crystal & space group & method & valence band effective density of states N_v at 300 K [per cm³] & energy separation to the next valence band of the same spin [eV] & separation of the valence-band edges of the two spin channels [eV] \\
\hline
Mn₅Cr(PO₄)₆ & #1 & r2SCAN+U & 2.3e+20 & 0.31 & 0.23 \\